compound & space group & method & result \\
\hline
NaSi3BO8 & P-1 & r²SCAN + spin-orbit coupling & valence spin splitting 0.00 meV; valence spin splitting coefficient α 0.00 eV Å; conduction spin splitting 0.00 meV; conduction spin splitting coefficient α 0.00 eV Å \\
Ca3 Rh2 Zn4 & C2/m & r2SCAN & elastic constant (C46) 5.2 GPa \\
In1 La2 Zn3 & Fmmm & r2SCAN & states at the Fermi level per eV per atom of its element (La 5d) 1.24; states at the Fermi level per eV per atom of its element (La 4f) 0.089; states at the Fermi level per eV per atom of its element (Zn 3d) 0.011; states at the Fermi level per eV per atom of its element (In 5s) 0.014; states at the Fermi level per eV per atom of its element (In 5p) 0.49 \\
Ba1 Ni1 Si1 & P2₁3 & r2SCAN & plasma frequency 2.16 eV; rms Fermi velocity 4.22 ×10⁵ m/s; resistivity times mean free path 44.7 ×10⁻¹⁶ Ω m² \\
H6 Ir1 Li1 Sr1 & F4̄3m & r2SCAN & highest NQR line (H) 0.065 MHz \\
C3 O1 Sc8 Se3 & R3̄m & r2SCAN & mean Bader charge (Sc) 1.62 e; mean Bader charge (C) -2.38 e; mean Bader charge (O) -1.51 e; mean Bader charge (Se) -1.44 e \\
Ba1 Mn8 O16 & P2/c & r²SCAN+U & nearest neighbours (Mn–O) 1.82 Å; nearest neighbours (Ba–O) 2.85 Å \\
Ba6Sn2N & P21/c & HSE06 & calculated band gap 0.42 eV \\